Task: estimate the GGA-PBEsol result for VPdNi<sub>2</sub>Ge<sub>2</sub> (vanadium palladium nickel germanide) [P4mm].
Answer: density of states within about 0.4 eV of the Fermi level 0.903 states/eV per atom

Q: What does GGA-PBEsol give for the neutral oxygen vacancy (V<sub>O</sub>) in alpha-SnO (32-atom simulation cell)?
A: The density of states within about 0.4 eV of the Fermi level is 0.059 states/eV per atom.

Q: What does GGA-PBE give for a lead dopant on a hafnium site (Pb<sub>Hf</sub>) in HfZr<sub>2</sub>N<sub>3</sub> (hafnium zirconium nitride) [I4/mmm] (substitution level 1/5)?
A: The density of states within about 0.4 eV of the Fermi level is 0.317 states/eV per atom.

Task: estimate the LDA result for substitutional hafnium (Hf<sub>Li</sub>) in Li [Im-3m] (substitution level 1/54).
Answer: density of states within about 0.4 eV of the Fermi level 0.543 states/eV per atom

Q: What does GGA-PBEsol give for a chlorine dopant on a tellurium site (Cl<sub>Te</sub>) in a sheet of HfSeTe (25% Cl doping) (remark: doubtful)?
A: The density of states within about 0.4 eV of the Fermi level is 0.323 states/eV per atom.

Task: estimate the GGA-PBEsol result for HfZrN<sub>2</sub> (hafnium zirconium nitride) [P4/mmm].
Answer: density of states within about 0.4 eV of the Fermi level 0.311 states/eV per atom and energy of mixing from HfN and ZrN in the Fm-3m structure 0.489 meV/atom

Q: What does GGA-PBE give for an antimony dopant on a germanium site (Sb<sub>Ge</sub>) in Si<sub>2</sub>GeSn [R3m] (14.3% Sb doping, -2.4% biaxial strain in the (0001) plane)?
A: The density of states within about 0.4 eV of the Fermi level is 0.234 states/eV per atom.

Task: estimate the GGA-PBEsol result for B2 AlCo [Pm-3m].
Answer: density of states within about 0.4 eV of the Fermi level 0.482 states/eV per atom

Q: What does r²SCAN give for AgTaS<sub>3</sub> (silver tantalum sulfide) [Cmcm]?
A: The density of states within about 0.4 eV of the Fermi level is 0.036 states/eV per atom.

Task: estimate the LDA result for ThSbSe [P4/nmm].
Answer: density of states within about 0.4 eV of the Fermi level 0.590 states/eV per atom

Task: estimate the GGA-PBEsol result for CoNi4Si10 [Immm].
Answer: density of states within about 0.4 eV of the Fermi level 0.218 states/eV per atom

Task: estimate the LDA result for BaPtP (barium platinum phosphide) [P2<sub>1</sub>3].
Answer: density of states within about 0.4 eV of the Fermi level 0.402 states/eV per atom

Q: What does LDA give for a gallium dopant on a silicon site (Ga<sub>Si</sub>) (site 3 of 5) in SnSi<sub>5</sub>C<sub>4</sub>Ge<sub>2</sub> [P3m1] (5% Ga doping)?
A: The density of states within about 0.4 eV of the Fermi level is 0.117 states/eV per atom.

Q: What does GGA-PBE give for a carbon dopant on a boron site (C<sub>B</sub>) in Mo<sub>3</sub>B (molybdenum boride) [Cmcm] (substitution level 1/6)?
A: The density of states within about 0.4 eV of the Fermi level is 0.661 states/eV per atom.

Q: What does GGA-PBE give for a silicon dopant on a gallium site (Si<sub>Ga</sub>) in AlGaInBSb<sub>4</sub> [Cm] (substitution level 1/4)?
A: The density of states within about 0.4 eV of the Fermi level is 0.152 states/eV per atom.

Task: estimate the SCAN result for LiFeAs (lithium iron arsenide) [P4/nmm] (remark: doubtful).
Answer: density of states within about 0.4 eV of the Fermi level 0.571 states/eV per atom